First-principles data

KRbLaYTe2S2 [No. 10] / r²SCAN+rVV10 / hole conductivity effective mass (directional harmonic mean) 0.435 m0
Ni3Sn [No. 139], (110)-plane biaxial strain: -1% / r²SCAN / electronic density of states near the Fermi level (within about 0.2 eV) 0.603 states/eV per atom / average band velocity magnitude at EF 4.213 10⁵ m/s / elastic strain energy 2.150 meV per atom / mean in-plane normal stress in the tension-positive convention -2.778 GPa